formula, symmetry, method, result
ThTiSi₃, P6₃/mmc, DFT-r2SCAN, resistivity times mean free path along worst axis 25.5 ×10⁻¹⁶ Ω m²
Sr₅Au₂, C2/c, DFT-r2SCAN, resistivity times mean free path along worst axis 39.0 ×10⁻¹⁶ Ω m²
CoNiIr, C2/m, DFT-r2SCAN, resistivity times mean free path along worst axis 10.8 ×10⁻¹⁶ Ω m²; spin polarisation of current 29 %
La₄Ru₂Pd, Fdd2, DFT-r2SCAN, resistivity times mean free path along worst axis 50.0 ×10⁻¹⁶ Ω m²